AuInS2 (P42/m) was studied in DFT-PBEsol, where its electron effective mass equals 0.91 electron masses.

Within DFT-r2SCAN, BiScS3 (P21/m, No. 11) is found to have an electron effective mass of 1.01 electron masses.